Compound & Space group & Case & Functional & Remark & Result \\
\hline
CoSi2 & Fm-3m & free-standing (100) slab, 1.24 nm thick,, 9 atomic layers thick, Si-terminated top and bottom, top side covered with 7.1 ordered O adatoms per nm² & DFT (r2SCAN) & not checked against measurements; magnetic here, unlike the bulk, perhaps spuriously & adsorption energy per O atom relative to ½ O2 (negative = bound, no ZPE) -3.38 eV \\
sapphire (Al2O3) & - & V_O-La_Al pair, total magnetic moment 1 μB for q = +3 and 0 μB for q = +2 & DFT (r2SCAN) & one charge would lose its carrier to a band & mass-weighted structural difference ΔQ = (Σ m_i ΔR_i²)^½ between charge states +3 and +2 1.37 amu^½ Å; maximum ionic displacement between the +3 and +2 charge states 0.12 Å \\
amorphous MgSiO3 network & - & one N2 molecule, at one cell's bottleneck, in a ring of 2 Mg, 4 Si and 6 O atoms, centred 1.88 Å from the nearest atom of the undisturbed glass, closest contact N to O 2.25 Å & transition-state theory on r²SCAN+rVV10 & not checked against measurements; a learned potential made the glass; a lower path may be missing; uncertain by an order of magnitude or more; a real film may be far more permeable & log₁₀ gas permeability in mol·m/(m²·s·Pa), that cell, dilute limit, 25 °C -67.4; log₁₀ gas permeability in mol·m/(m²·s·Pa), that cell, dilute limit, 200 °C -48.3; log₁₀ gas permeability in mol·m/(m²·s·Pa), that cell, dilute limit, 400 °C -38.6; log₁₀ gas permeability in mol·m/(m²·s·Pa), that cell, dilute limit, 900 °C -28.7 \\
nitrided 4H-SiC/SiO2 stack with (0001) and (000-1) interfaces & - & O atom (bonded to 2 Si at 1.63 Å with an angle of 122°; 4.3 Å from the defect's centre; 3.1 Å into the amorphous SiO2 from the interface at the Si face (0001) of 4H-SiC) at an O vacancy (charge 0; 5.4 Å into the amorphous SiO2 from the interface at the C face (000-1) of 4H-SiC) in a stack & r²SCAN ΔSCF on HSE06 geometries & atoms' shifts narrowly missed their lab check; one small model of the interface & O 1s CLS vs. mean BE inside defect-free a-SiO2 -0.84 eV \\
aqueous cleavage of the Si-N bond of Si(OPO(OH)2)(OH)2-NHSiH3 (a cluster model of nitride in phosphoric acid) by OH⁻ with N(CH3)4⁺ & - & associative route in 1 M pre-associated etchant with 3 extra explicit solvent waters & PBE0-D3(BJ)/SMD//B3LYP-D4 & this method missed its lab check & Gibbs free energy of the reactant complex relative to the separated reactants at 25 °C -100.7 kJ/mol; Gibbs free energy difference ΔG at 25 °C of transition state 1 (Si-O formation accompanied by H transfer) with respect to the sum of the isolated reactants -35.6 kJ/mol; G_rel of the intermediate (adduct, 25 °C, separated reactants as reference) -98.9 kJ/mol; ΔG(isolated reactants → transition state 2) for cleavage of the Si–N bond at 25 °C -88.5 kJ/mol; ΔG of the product complex vs. separated reactants (25 °C) -135.4 kJ/mol \\
initially bare α-MoO3(010) slab carrying 7.0 adsorbed HCl per nm² & - & reaction HCl(g) → HCl(surface, split or whole), 1.29 nm² slab cell & rev-vdW-DF2//r²SCAN+rVV10 & not checked against measurements; a rebuilt layer, which a real surface needn't reach; the slab may be too thin & average ΔE of reaction over the coverage range from zero to the present coverage -0.38 eV; average reaction energy from 5.4 per nm² to this coverage -0.58 eV \\
ferroelectric orthorhombic HfO2 & - & Zr_Hf-Y_Hf pair, charge +1, spin 1, about C1 symmetry, nucleus: O with 3 Hf at 2.13 to 2.27 Å and 1 O at 2.34 Å, with the most spin & PBEsol on HSE06 geometries & the electron may be partly the host's own & ¹⁷O isotropic hyperfine coupling constant -14.9 MHz; anisotropic ¹⁷O hyperfine coupling constant b (A∥ = a + 2b) -33.2 MHz; ¹⁷O C_Q -5.71 MHz; Voronoi atomic spin population ρ 0.449 electrons \\
amorphous In-Ga-Zn oxide (In:Ga:Zn = 3:1:2) & - & O atom (bonded to 2 In, 1 Ga and 1 Zn; 3.16 Å from the defect) at an O vacancy with one H 2.0 Å away (charge -1; as H on metal; the missing O was bonded to 3 In; the metals nearest to the vacant site are In at 1.7 Å, In at 1.7 Å, In at 2.2 Å, Ga at 3.6 Å and Ga at 3.6 Å) & LAK on r²SCAN geometries & such values missed their lab check; a learned potential made the glass; metals trap two of the electrons, and in HSE06 such forms are almost never as stable as charge +1 & ¹⁷O quadrupole coupling C_Q (eQV_zz/h) 4.18 MHz \\
amorphous Ga-Zn oxide (Ga:Zn = 1:5) & - & Zn atom (bonded to 4 O; 3.92 Å from the defect) at an O vacancy holding two H (charge 0; as two H on metals; the missing O was bonded to 1 Ga and 3 Zn; nearest metals Zn at 1.6 Å, Ga at 2.0 Å, Zn at 2.2 Å, Zn at 2.3 Å and Ga at 3.3 Å) & DFT (r2SCAN) & such values missed their lab check; a learned potential made the glass; the sign means little, as η is near 1 & nuclear quadrupole coupling constant C_Q of ⁶⁷Zn -12.6 MHz; quadrupolar asymmetry parameter η_Q 0.91 \\
wurtzite-structure ZnO with 4.17% cation-site occupancy by yttrium and 2.08% charge-compensating metal-site vacancies & - & zero external stress, random alloy modelled by one Zn45Y2O48 SQS & DFT-LDA & not checked against measurements & piezoelectrically stiffened longitudinal sound velocity along the c axis 6.43 km s⁻¹ \\
α-cristobalite SiO2(101) surface with 4.9 single silanol groups per nm² & - & band of the Si-O stretch of OH bonded to Si (mixed with the bend of OH bonded to Si; motion of the slab's own bonds; 5 modes per cell) at the reacting site before the step O-H* + Si(nPr)Cl3 → O-SiCl3* + C3H8, 1.6 nm² per periodic cell & r²SCAN+rVV10 & - & bond length averaged over the stretching bonds 1.630 Å; Cartesian interatomic force constant along the bond 26.4 eV/Å²; fraction of the band's vibrational character from the assigned motion 51 % \\
amorphous Al2O3 on amorphous InGaZnO4 & - & Zn atom (bonded to 5 O at 1.94 to 2.29 Å; 3.4 Å from the defect's centre; 0.5 Å into the amorphous InGaZnO4 from the interface) at C on O's site with added H (charge +5; 2.7 Å into the amorphous InGaZnO4 from the interface) in a stack & PBEsol ΔSCF on HSE06 geometries & atoms' shifts narrowly missed their lab check; one small model of the interface; includes a wider rearrangement of the stack; atoms move off their sites & Zn 2p CLS vs. mean BE inside defect-free a-InGaZnO4 1.53 eV; Zn 2p binding energy shift due to initial-state effects, relative to the line averaged over the interior of the amorphous InGaZnO4 before the defect is introduced 1.37 eV; total minus initial-state Zn 2p BE shift, both measured from the mean line inside the amorphous InGaZnO4 with the defect absent 0.16 eV \\